First-principles data

With DFT-LDA, we obtain for CoPtNi2Si4 in I4mm, #107 (I4mm chemical order, 20% hetero-pairs) (remark: doubtful: it includes the strain energy of another functional's geometry) a ΔE relative to the I4mm ordered structure (100% unlike pairs) of 2.945 meV per atom.